Computed values

reaction Ta(cyclo[CCHCHCHCH])* → Ta* + cyclo[CCHCHCHCH]* on N-terminated ε-TaN(10-11)
functional: rev-vdW-DF2
remark: a much lower path may exist
Ta-C bond length in the transition state (breaking bond): 3.62 Å
magnitude of the TS imaginary frequency with the slab atoms held fixed: 29 cm^-1
net adsorbate charge at the transition state from Bader analysis: -0.07 e
ZPE correction to Ea,fwd: -0.05 eV

Ta(CH3)* + H* → Ta* + CH4* step on the Al-terminated (110) facet of Al3Ta
functional: rev-vdW-DF2
remark: the saddle is only one stage's, and another may be higher; DFT didn't follow the whole path
Ta-C bond length in the transition state (breaking bond): 2.21 Å
C–H distance in the transition state, forming bond: 1.45 Å
magnitude of the TS imaginary frequency with the slab atoms held fixed: 991 cm^-1
net adsorbate charge at the transition state from Bader analysis: -1.01 e
ZPE correction to Ea,fwd: 0.02 eV